Simulation summary

Compound & Symmetry & Case & Functional & Remark & Result \\
\hline
InGaZnO$_4$ in the amorphous phase & - & O atom (bonded to 3 Ga; 2.92 Å from the defect) at an O vacancy (charge 0; the missing O was bonded to 2 Ga and 1 Zn; nearest metals Ga at 2.3 Å, Zn at 2.7 Å, Ga at 3.1 Å, Ga at 3.2 Å and Zn at 3.5 Å) & DFT (r2SCAN) & such values missed their lab check; a learned potential made the glass; includes a lasting rearrangement of the glass & C_Q (e²qQ/h) of ¹⁷O 5.28 MHz; electric field gradient asymmetry parameter 0.38 \\
gaseous Ir(thd)(CO)⁺ & - & doublet, cation of: carbonyl(2,2,6,6-tetramethyl-3,5-heptanedionato)iridium & ωB97X-D3(BJ) & - & zero-point energy 8.002 eV \\
tetragonal PbTiO3 & P4mm & interstitial Al & r2SCAN with HSE06 band edges + a polaron self-interaction correction & a lower state may be missing; the host's gap is unsure & (3+/2+) triple donor level above the valence band 2.75 eV; (3+/2+) triple donor level below the conduction band 0.30 eV \\
CF adsorbed on β-Si3N4(0001) with 6.0 NH2 and 6.0 NH per nm² & - & coverage 0.67 per nm², intact & rev-vdW-DF2//r2SCAN+rVV10 & not checked against measurements; at best metastable, as a reacted form is lower in r2SCAN+rVV10 & binding energy to the surface (negative if bound) -1.22 eV \\